DFT results

crystal	system	functional	remark	s-channel spin population in the atom's projector augmented-wave sphere [electrons]	p contribution to the atom's net spin in its projector augmented-wave (PAW) sphere [electrons]	d spin density integrated over the atom's PAW sphere [electrons]
InGaZnO4 with an amorphous structure	Ga atom (neighbours O at 1.86, 1.90, 1.91 and 1.94 Å; nearest metal Zn at 2.94 Å; 2.05 Å from the defect) at an O vacancy (charge +1; the missing O was bonded to 2 In and 2 Ga; nearest metals In at 2.0 Å, Ga at 2.1 Å, Ga at 2.3 Å, In at 2.6 Å and Zn at 2.9 Å)	HSE06 on r²SCAN geometries	a learned potential made the glass; it may ionize in a larger cell; this form is never the stable one in HSE06	0.015	0.024	0.015